Calculated properties

alpha-gallium oxide, N incorporated on the O sublattice, net charge -1 e by GGA-PBEsol => N-Ga bond length (2 nearest Ga atoms) 1.89 Å, N–Ga bond-stretching force constant (2 nearest Ga neighbours) 11.5 eV/Å², distance from N to each of its 3rd to 4th closest Ga neighbors 1.97 Å, radial force constant per pair for the 3rd to 4th shortest N–Ga distances 6.8 eV/Å²